Simulation summary

DFT-r2SCAN predicts that InAgGeSe4 (I-4, tetragonal) has a κL along a at 300 K (BTE, r2SCAN) of 2.18 W m⁻¹ K⁻¹, a b-axis lattice thermal conductivity at 300 K from the Boltzmann transport equation with r2SCAN of 2.18 W m⁻¹ K⁻¹, a c-axis κ_lat at 300 K from first-principles Boltzmann transport (r²SCAN) of 2.07 W m⁻¹ K⁻¹, a MFP below which phonons contribute 50% of κ_lat at 300 K (r²SCAN, BTE) of 77.6 nm, an average lattice thermal conductivity κL at 300 K without isotope scattering (Boltzmann transport equation, r2SCAN) of 2.16 W m⁻¹ K⁻¹ and a four-phonon (4ph) share of scattering among the phonons responsible for heat transport at 300 K from the Peierls–Boltzmann equation in r2SCAN of 16.2 %. DFT-r2SCAN predicts that olivine-type cadmium orthogermanate has a κL along a at 300 K (BTE, r2SCAN) of 2.44 W m⁻¹ K⁻¹, a b-axis lattice thermal conductivity at 300 K from the Boltzmann transport equation with r2SCAN of 4.10 W m⁻¹ K⁻¹, a c-axis κ_lat at 300 K from first-principles Boltzmann transport (r²SCAN) of 4.82 W m⁻¹ K⁻¹, a MFP below which phonons contribute 50% of κ_lat at 300 K (r²SCAN, BTE) of 48.8 nm, an average lattice thermal conductivity κL at 300 K without isotope scattering (Boltzmann transport equation, r2SCAN) of 3.85 W m⁻¹ K⁻¹ and a four-phonon (4ph) share of scattering among the phonons responsible for heat transport at 300 K from the Peierls–Boltzmann equation in r2SCAN of 8.1 %. DFT-r2SCAN gives Cu2SiTe3 (Cc, monoclinic) a κL along a at 300 K (BTE, r2SCAN) of 6.45 W m⁻¹ K⁻¹, a b-axis lattice thermal conductivity at 300 K from the Boltzmann transport equation with r2SCAN of 6.12 W m⁻¹ K⁻¹, a c-axis κ_lat at 300 K from first-principles Boltzmann transport (r²SCAN) of 6.30 W m⁻¹ K⁻¹, a MFP below which phonons contribute 50% of κ_lat at 300 K (r²SCAN, BTE) of 123.4 nm, an average lattice thermal conductivity κL at 300 K without isotope scattering (Boltzmann transport equation, r2SCAN) of 6.35 W m⁻¹ K⁻¹ and a four-phonon (4ph) share of scattering among the phonons responsible for heat transport at 300 K from the Peierls–Boltzmann equation in r2SCAN of 12.0 %. DFT-r2SCAN predicts that yttrium titanium oxysulfide (I4/mmm, tetragonal) has a κL along a at 300 K (BTE, r2SCAN) of 9.01 W m⁻¹ K⁻¹, a b-axis lattice thermal conductivity at 300 K from the Boltzmann transport equation with r2SCAN of 9.01 W m⁻¹ K⁻¹, a c-axis κ_lat at 300 K from first-principles Boltzmann transport (r²SCAN) of 3.69 W m⁻¹ K⁻¹, a MFP below which phonons contribute 50% of κ_lat at 300 K (r²SCAN, BTE) of 26.7 nm, an average lattice thermal conductivity κL at 300 K without isotope scattering (Boltzmann transport equation, r2SCAN) of 7.26 W m⁻¹ K⁻¹ and a four-phonon (4ph) share of scattering among the phonons responsible for heat transport at 300 K from the Peierls–Boltzmann equation in r2SCAN of 5.8 %. DFT-r2SCAN gives Al6C3N2 (R-3m) (remark: without scattering by electrons) a κL along a at 300 K (BTE, r2SCAN) of 44.84 W m⁻¹ K⁻¹, a b-axis lattice thermal conductivity at 300 K from the Boltzmann transport equation with r2SCAN of 44.84 W m⁻¹ K⁻¹, a c-axis κ_lat at 300 K from first-principles Boltzmann transport (r²SCAN) of 27.33 W m⁻¹ K⁻¹, an average lattice thermal conductivity κL at 300 K without isotope scattering (Boltzmann transport equation, r2SCAN) of 39.07 W m⁻¹ K⁻¹ and a κL along the highest-κ direction at 300 K (r2SCAN, BTE) of 44.84 W m⁻¹ K⁻¹. r2SCAN+rVV10 predicts that rock-salt magnesium monosulfide (Fm-3m, cubic) has a κL along a at 300 K (BTE, r2SCAN) of 19.13 W m⁻¹ K⁻¹, a b-axis lattice thermal conductivity at 300 K from the Boltzmann transport equation with r2SCAN of 19.13 W m⁻¹ K⁻¹, a c-axis κ_lat at 300 K from first-principles Boltzmann transport (r²SCAN) of 19.13 W m⁻¹ K⁻¹, a MFP below which phonons contribute 50% of κ_lat at 300 K (r²SCAN, BTE) of 20.4 nm, an average lattice thermal conductivity κL at 300 K without isotope scattering (Boltzmann transport equation, r2SCAN) of 20.26 W m⁻¹ K⁻¹ and a four-phonon (4ph) share of scattering among the phonons responsible for heat transport at 300 K from the Peierls–Boltzmann equation in r2SCAN of 20.3 %. DFT-r2SCAN gives chalcopyrite ZnSiP2 (I-42d) a κL along a at 300 K (BTE, r2SCAN) of 27.62 W m⁻¹ K⁻¹, a b-axis lattice thermal conductivity at 300 K from the Boltzmann transport equation with r2SCAN of 27.62 W m⁻¹ K⁻¹, a c-axis κ_lat at 300 K from first-principles Boltzmann transport (r²SCAN) of 27.85 W m⁻¹ K⁻¹, a MFP below which phonons contribute 50% of κ_lat at 300 K (r²SCAN, BTE) of 515.4 nm, an average lattice thermal conductivity κL at 300 K without isotope scattering (Boltzmann transport equation, r2SCAN) of 28.67 W m⁻¹ K⁻¹ and a four-phonon (4ph) share of scattering among the phonons responsible for heat transport at 300 K from the Peierls–Boltzmann equation in r2SCAN of 6.0 %. DFT-r2SCAN predicts that Pb2Tm6MnS14 (P3) (remark: without scattering by spins) has a κL along a at 300 K (BTE, r2SCAN) of 0.56 W m⁻¹ K⁻¹, a b-axis lattice thermal conductivity at 300 K from the Boltzmann transport equation with r2SCAN of 0.56 W m⁻¹ K⁻¹, a c-axis κ_lat at 300 K from first-principles Boltzmann transport (r²SCAN) of 0.83 W m⁻¹ K⁻¹, an average lattice thermal conductivity κL at 300 K without isotope scattering (Boltzmann transport equation, r2SCAN) of 0.65 W m⁻¹ K⁻¹ and a κL along the highest-κ direction at 300 K (r2SCAN, BTE) of 0.83 W m⁻¹ K⁻¹. DFT-r2SCAN gives potassium dysprosium telluride (KDyTe2) (R-3m, rhombohedral) a κL along a at 300 K (BTE, r2SCAN) of 3.25 W m⁻¹ K⁻¹, a b-axis lattice thermal conductivity at 300 K from the Boltzmann transport equation with r2SCAN of 3.25 W m⁻¹ K⁻¹, a c-axis κ_lat at 300 K from first-principles Boltzmann transport (r²SCAN) of 1.57 W m⁻¹ K⁻¹, a MFP below which phonons contribute 50% of κ_lat at 300 K (r²SCAN, BTE) of 17.2 nm, an average lattice thermal conductivity κL at 300 K without isotope scattering (Boltzmann transport equation, r2SCAN) of 2.74 W m⁻¹ K⁻¹ and a four-phonon (4ph) share of scattering among the phonons responsible for heat transport at 300 K from the Peierls–Boltzmann equation in r2SCAN of 13.6 %. DFT-r2SCAN predicts that Al2Cu2Se3S (C2, monoclinic) has a κL along a at 300 K (BTE, r2SCAN) of 5.54 W m⁻¹ K⁻¹, a b-axis lattice thermal conductivity at 300 K from the Boltzmann transport equation with r2SCAN of 5.54 W m⁻¹ K⁻¹, a c-axis κ_lat at 300 K from first-principles Boltzmann transport (r²SCAN) of 5.17 W m⁻¹ K⁻¹, a MFP below which phonons contribute 50% of κ_lat at 300 K (r²SCAN, BTE) of 134.0 nm, an average lattice thermal conductivity κL at 300 K without isotope scattering (Boltzmann transport equation, r2SCAN) of 5.58 W m⁻¹ K⁻¹ and a four-phonon (4ph) share of scattering among the phonons responsible for heat transport at 300 K from the Peierls–Boltzmann equation in r2SCAN of 13.9 %. DFT-r2SCAN gives scandium thallium phosphide (Sc2TlP) (R-3m, rhombohedral) (remark: without scattering by electrons; metallic, and in good metals electrons carry most of the heat; the lattice part leaves out scattering by electrons, so may be too high) a κL along a at 300 K (BTE, r2SCAN) of 3.75 W m⁻¹ K⁻¹, a b-axis lattice thermal conductivity at 300 K from the Boltzmann transport equation with r2SCAN of 3.75 W m⁻¹ K⁻¹, a c-axis κ_lat at 300 K from first-principles Boltzmann transport (r²SCAN) of 4.62 W m⁻¹ K⁻¹, an average lattice thermal conductivity κL at 300 K without isotope scattering (Boltzmann transport equation, r2SCAN) of 4.04 W m⁻¹ K⁻¹ and a κL along the highest-κ direction at 300 K (r2SCAN, BTE) of 4.62 W m⁻¹ K⁻¹. DFT-r2SCAN predicts that Gd3YV4O16 (C222) (remark: without scattering by spins) has a κL along a at 300 K (BTE, r2SCAN) of 7.37 W m⁻¹ K⁻¹, a b-axis lattice thermal conductivity at 300 K from the Boltzmann transport equation with r2SCAN of 6.12 W m⁻¹ K⁻¹, a c-axis κ_lat at 300 K from first-principles Boltzmann transport (r²SCAN) of 5.95 W m⁻¹ K⁻¹, an average lattice thermal conductivity κL at 300 K without isotope scattering (Boltzmann transport equation, r2SCAN) of 6.50 W m⁻¹ K⁻¹ and a κL along the highest-κ direction at 300 K (r2SCAN, BTE) of 7.37 W m⁻¹ K⁻¹.